LDA predicts that ordered Mg<sub>6</sub>AgAl<sub>0.5</sub>Ga<sub>0.5</sub> (space group Cmmm) (remark: doubtful: it includes the strain energy of another functional's geometry) has an energy of mixing from Mg6AgAl and Mg6AgGa in the I4/mmm structure of 2.422 meV/atom.